- Sc<sub>5</sub>Zr<sub>3</sub>N<sub>8</sub> [R-3m]: r²SCAN modulus of rigidity (G) 173 GPa, E 416 GPa
- Sr<sub>4</sub>NdMn<sub>5</sub>O<sub>15</sub> [C2/m]: r²SCAN modulus of rigidity (G) 123 GPa, E 304 GPa
- Th<sub>2</sub>Si<sub>3</sub> [Imm2]: r²SCAN modulus of rigidity (G) 46 GPa, E 119 GPa
- KSnSb [P6<sub>3</sub>mc]: r2SCAN+rVV10 modulus of rigidity (G) 16 GPa, E 40 GPa
- antiperovskite Mn<sub>3</sub>ZnN: r²SCAN modulus of rigidity (G) 77 GPa, E 193 GPa
- MgCd3Te4 [Amm2]: r2SCAN+rVV10 modulus of rigidity (G) 13 GPa, E 36 GPa
- InMo<sub>3</sub>Se<sub>3</sub> [P6<sub>3</sub>/m]: r²SCAN modulus of rigidity (G) 20 GPa, E 52 GPa
- CaPd2As [Pnma]: r²SCAN modulus of rigidity (G) 32 GPa, E 86 GPa
- Sc<sub>6</sub>Au<sub>5</sub>Cd [Cmmm]: r²SCAN modulus of rigidity (G) 36 GPa, E 98 GPa
- Mn<sub>2</sub>GeI<sub>6</sub> [P-31m]: r2SCAN+U+rVV10 modulus of rigidity (G) 10 GPa, E 26 GPa
- ordered CdSe<sub>0.875</sub>S<sub>0.125</sub> [F-43m]: r2SCAN+rVV10 modulus of rigidity (G) 15 GPa, E 40 GPa
- MgTi<sub>4</sub>N<sub>5</sub> [C2/m]: r²SCAN modulus of rigidity (G) 197 GPa, E 475 GPa
- PbCeV2O8 [I-4m2, tetragonal]: r2SCAN+U+rVV10 modulus of rigidity (G) 34 GPa, E 92 GPa
- Ni3Cu13 [Amm2]: r²SCAN modulus of rigidity (G) 59 GPa, E 159 GPa
- CaCo<sub>4</sub>(TeO<sub>3</sub>)<sub>4</sub>Cl<sub>2</sub> [C2/c]: r2SCAN+U+rVV10 modulus of rigidity (G) 22 GPa, E 56 GPa
- Rb2HgSnSe4 [I-42m]: r²SCAN modulus of rigidity (G) 12 GPa, E 30 GPa
- Nb<sub>3</sub>P [I-4]: r²SCAN modulus of rigidity (G) 78 GPa, E 207 GPa
- NaScHfO4 [Pmc21]: r²SCAN modulus of rigidity (G) 74 GPa, E 185 GPa
- Ag<sub>2</sub>GeTeS<sub>2</sub> [Cc]: r²SCAN modulus of rigidity (G) 13 GPa, E 37 GPa
- L10 CrPt: r²SCAN modulus of rigidity (G) 130 GPa, E 319 GPa
- ordered In<sub>0.5</sub>Al<sub>0.5</sub>Bi [I-42d]: r²SCAN modulus of rigidity (G) 21 GPa, E 54 GPa
- NbMoO<sub>4</sub> [Cmmm]: r²SCAN modulus of rigidity (G) 77 GPa, E 207 GPa
- NdTe<sub>2</sub> [P4/nmm]: r2SCAN+rVV10 modulus of rigidity (G) 28.1 GPa, E 73 GPa
- Cu<sub>2</sub>ZnSe<sub>2</sub>S [Cmc2<sub>1</sub>]: r²SCAN modulus of rigidity (G) 17 GPa, E 46.3 GPa
- Heusler Co<sub>2</sub>MnSi [Fm-3m]: r²SCAN modulus of rigidity (G) 129 GPa, E 328 GPa
- Mg<sub>2</sub>AgIn<sub>8</sub> [P4/mmm]: r²SCAN modulus of rigidity (G) 7 GPa, E 20 GPa
- ZnBe<sub>2</sub>Te<sub>3</sub> [Imm2]: r²SCAN modulus of rigidity (G) 36 GPa, E 88 GPa
- VP<sub>2</sub> [C2/m]: r²SCAN modulus of rigidity (G) 130 GPa, E 308 GPa
- Mg<sub>3</sub>Si<sub>9</sub>B<sub>36</sub>C [R3m]: r²SCAN modulus of rigidity (G) 128 GPa, E 306 GPa
- MnCoRhGa [F-43m]: r²SCAN modulus of rigidity (G) 83 GPa, E 214 GPa
- Pd<sub>7</sub>Se<sub>4</sub> [P2<sub>1</sub>2<sub>1</sub>2]: r²SCAN modulus of rigidity (G) 29 GPa, E 81 GPa